* AcSbTe [Pnma]: DFT-PBE V/N 34.5 Å³ per atom
* Y₂BiSb [R3̄m, No. 166]: DFT-r2SCAN heat of formation -1.26 eV atom⁻¹
* Sr₂P₂Se₆ [P2₁/c, No. 14]: DFT-HSE06 theoretical bandgap 3.18 eV
* Na₂NiS₂ [Ibam, No. 72]: DFT-r2SCAN heat of formation -0.93 eV atom⁻¹
* SrCu₂ThTe₄ [P3̄m1, No. 164]: HSEsol heat of formation -1.02 eV atom⁻¹
* Rb2LiNbS4 [Fddd]: r2SCAN+rVV10 heat of formation -1.43 eV atom⁻¹
* NaPbF₃ [R3c, No. 161]: DFT-HSE06 theoretical bandgap 5.74 eV
* delafossite AgCrO2 [R-3m]: DFT-PBE heat of formation -1.34 eV atom⁻¹
* Ba₂GaTaO₆ [Cmcm, No. 63]: DFT-r2SCAN volumetric mass density 7.83 g/cm³, decomposition energy ΔEd (compound minus competing phases) 15 meV per atom, atomisation energy per atom 6.19 eV atom⁻¹
* NaV₂F₇ [I4/mmm, No. 139]: the learned potential PET-OMATPES, at its own relaxed structure and not DFT's MLIP-relaxed volume 11.47 Å³ per atom, formation energy from a machine learning potential at its own optimized geometries -3.132 eV atom⁻¹, energy relative to competing phases from a machine-learning potential at its own optimized geometries 97 meV per atom
* Zr2Se3Br [P-3m1]: r2SCAN+rVV10 V/N 25.4 Å³ per atom
* Cu₂MgO₄ [P1̄, No. 2], element: Li: derived from the filling of voids (a learned potential's choice of filling) Li intercalation capacity 121 mAh/g